Computed values

## amorphous InGaZnO4 (cooled at 3 K/ps), Ga atom (neighbours O at 1.74, 1.76 and 1.78 Å; nearest metal Ga at 3.07 Å; 2.49 Å from the defect) at an O vacancy (charge +2; the missing O was bonded to 1 In, 1 Ga and 1 Zn; nearest metals Zn at 2.2 Å, Ga at 2.5 Å, In at 2.7 Å, Ga at 3.2 Å and In at 3.4 Å)
r2SCAN results
remark: not checked against measurements; a learned potential made the glass; without the cell's charged background, about 0.2 eV higher per unit of positive charge; with the core hole its sign may differ
initial-state Ga 1s binding-energy shift (relative to its element's mean in the defect-free film): 0.94 eV
initial-state Ga 1s binding-energy shift (relative to the same atom without the defect): 1.44 eV